We ran RPBE on the F interstitial at a (011) twin boundary in C54-phase TiSi₂ (areal solute density 0.88 atoms/nm², lattice parameters ordered a < b < c) (remark: not checked against measurements) and found that its segregation energy from the same sort of site in bulk TiSi2 (negative if bound) (most stable site) is -1.12 eV.